First-principles data

formula  symmetry  system  functional  remark  equilibrium activation energy for diffusion by the Ru vacancy mechanism, relative to its most stable site (Ru-rich limit) [eV]  Ru-rich equilibrium activation enthalpy of diffusion via V_Al, with its most stable site as the zero of energy [eV]  Al-rich equilibrium activation enthalpy of diffusion via V_Ru, with its most stable site as the zero of energy [eV]  equilibrium activation energy for diffusion by the Al vacancy mechanism, relative to its most stable site (Al-rich limit) [eV]
cubic RuAl  Pm-3m  solute Ge atoms, rich limits from the elemental reference phases or the onset of spontaneous vacancy formation, neglecting secondary compound phases  DFT-r2SCAN  this method missed its lab check; this route is in doubt  5.20  5.57  2.02  8.08